- monoclinic MgCaSrSi₂O₇ [P2₁]: r²SCAN shifted to the HSE06 gap onset of direct absorption at 1 per μm 6.88 eV, calculated onset above band gap 0.57 eV, onset of direct absorption at 10 per μm 7.55 eV, direct absorption at 589 nm 0.00 per μm, efficiency of an ideal solar cell 0.5 μm thick by direct absorption 0.0 %